LiGe$_2$N$_3$ in Cmc2$_1$, neutral Li interstitial, 36-atom cell, chemical potentials of the pure elements; WC (remark: doubtful: it includes the strain energy of another functional's geometry); defect formation enthalpy ΔH$_f$: 2.08 eV
Ta$_2$NbWMo$_2$ in Cmm2; GGA-PBEsol; enthalpy of formation: -0.08 eV per atom
WMoSi$_4$ in C2/m; optB88-vdW; density of states N(E) averaged over approximately E$_F$ ± 0.2 eV: 0.083 states/eV per atom
hafnium(IV) telluride in P-3m1, neutral Hf vacancy, supercell of 27 atoms; PBE+D3(BJ); avg. 1NN radial relaxation around the defect (+ outward, − inward): -0.011 angstrom; maximum host-atom displacement: 0.031 angstrom
SnSiGe2 in Pm, neutral Si interstitial, 24-atom cell, from the pure elements; r²SCAN; defect formation enthalpy ΔH$_f$: 3.21 eV
PtPdNi2 in Pmmm, (110) surface, 8.7 Å film; DFT-LDA; density of states N(E) averaged over approximately E$_F$ ± 0.2 eV: 1.820 states/eV per atom; spin polarisation in the vicinity of the Fermi level: -58.80 %; maximum local spin moment: 0.781 μB
NaLiGa$_2$Te$_4$ in I-4, (100) slab, 10.1 Å thick film; GGA-PBEsol; surface formation energy: 0.35 J/m^2
elemental tantalum, (001) slab, thickness ~10 Å, Ti replacing the outermost Ta atoms; GGA-PBEsol; density of states N(E) averaged over approximately E$_F$ ± 0.2 eV: 1.384 states/eV per atom